Simulation summary

rhombohedral tetraaluminium tricarbide, Na_Al (1-fold site), 2.78% Na; r2SCANh (remark: doubtful); net spin magnetization integrated over the cell 1.991 μB
O6Ru2Sr (P-31m, #162), Cl_O, 1 in 18; DFT-LDA; net spin magnetization integrated over the cell 0.934 μB; maximum local spin moment 0.350 μB
H4KRb3 (Pm-3m, #221), V_K^{0}, 32-atom cell; DFT-LDA (remark: doubtful); net spin magnetization integrated over the cell 0.999 μB
orthorhombic ZnSiN2 (Pna21), Co substituting for Zn, 1 in 8; r2SCAN+rVV10; net spin magnetization integrated over the cell 3 μB; maximum local spin moment 2.435 μB
BiGeScTe4, Cl_Te (next to 3 Bi) in a sheet, 1 in 16; DFT (PBEsol) (remark: doubtful: the moment doesn't fit the electron count, so bands are partly filled on this k-mesh); net spin magnetization integrated over the cell 0.580 μB; maximum local spin moment 0.044 μB
Cs2V5O13 (I4mm), neutral Ne interstitial, 40-atom cell; r2SCAN+D3(BJ)-ATM; net spin magnetization integrated over the cell 2 μB; maximum local spin moment 0.604 μB
delafossite ScCuO2 (R-3m), Cd substituting for Cu, 1 in 7; rev-vdW-DF2 (remark: doubtful); net spin magnetization integrated over the cell 0.467 μB; maximum local spin moment 0.087 μB
cation-ordered rock salt trilithium niobate, Ga_Nb, 1 in 4; DFT-LDA; net spin magnetization integrated over the cell 2 μB; maximum local spin moment 0.531 μB